Experimentally, YCuSe2 (trigonal, P-3) has a density of 5.57 g/cm³ (X-ray).
Task: estimate the r²SCAN result for YCuSe2 (space group P3m1, No. 156).
Answer: G 31.0 GPa, E-modulus 80.7 GPa, ν 0.30, D_calc 5.58 g cm⁻³, bulk modulus under hydrostatic loading 67.8 GPa and universal elastic anisotropy (A_U) 0.68

Q: What does r2SCAN+U+rVV10 give for MnGeI4 (space group C2/m, No. 12)?
A: The valence-band density-of-states effective mass is 1.5 m_e, the VB effective density of states at 300 K is 4.5e+19 per cm³ and the splitting between the top valence band and the next same-spin band is 0.24 eV.

Task: estimate the r2SCAN+rVV10 result for Cs2RbSn2I7 (space group I4/mmm, No. 139).
Answer: average Cs Bader charge 0.85 e, average Rb Bader charge 0.89 e, average Sn Bader charge 0.96 e and average I Bader charge -0.64 e

Q: What does r²SCAN give for Ag3Zn12Al (space group P4/mmm)?
A: The formation energy from the elements is 0.02 eV atom⁻¹.

Task: estimate the r2SCAN+rVV10 result for AlTeI (space group C2/m, No. 12).
Answer: valence-band separation E_v1 − E_v2 0.08 eV

Q: What does r²SCAN give for Mg3PdAl3Si2 (space group P-62m)?
A: The mean atomic volume is 17.1 Å³ per atom.

Q: What does r²SCAN give for Sr7Nb6O21 (space group R-3)?
A: The ε_2^inter(0.5 eV) is 1.3, the ε_2^inter(0.75 eV) is 26, the ε_2^inter(1 eV) is 2.1, the ε_2^inter(1.25 eV) is 0.20, the ε_2^inter(1.5 eV) is 0.11 and the ε_2^inter(2 eV) is 0.07.

Q: What does r²SCAN give for BeSiAsP (space group Cc, No. 9)?
A: The K_0 is 92 GPa.

Task: estimate the r²SCAN result for La6PdAu (space group I4/mmm).
Answer: La 5d contribution to N(E_F) in states per eV per La atom 1.13, La 4f contribution to N(E_F) in states per eV per La atom 0.13, Pd 4d contribution to N(E_F) in states per eV per Pd atom 0.20 and Au 5d contribution to N(E_F) in states per eV per Au atom 0.097

Task: estimate the r2SCAN+rVV10 result for La4ZnTe3 (space group Cmmm, No. 65).
Answer: mean atomic volume 33.0 Å³ per atom

Q: What does HSE give for Ba2LuUO6 (space group I4/m)?
A: The theoretical min. direct gap is 4.06 eV.

Q: What does r2SCAN+rVV10 give for C6H4CuN4O2 (space group P2_12_12_1, No. 19)?
A: The average Cu Bader charge is 1.19 e, the average C Bader charge is 0.46 e, the average O Bader charge is -1.22 e, the average N Bader charge is -0.49 e and the average H Bader charge is 0.10 e.

Task: estimate the r²SCAN result for HfZr2TiN (space group P4/mmm, No. 123).
Answer: mean atomic volume 17.5 Å³ per atom

Q: What does HSE give for CePuH2I4 (space group P-6m2, No. 187)?
A: The theoretical min. direct gap is 3.06 eV.

Q: What does r²SCAN give for Mg2Cu2In (space group P4/mbm, No. 127)?
A: The DOS at E_F is 0.24 per eV per atom.

Q: What does r²SCAN give for Cs4Pu3O10 (space group Amm2, No. 38)?
A: The J_s is 0.30 T.